## scheelite-type potassium tetraoxorhenate(VII)
HSE06 results
computed least direct gap: 5.65 eV

## Ba2S3 (space group Ibam)
HSE06 results
computed least direct gap: 3.03 eV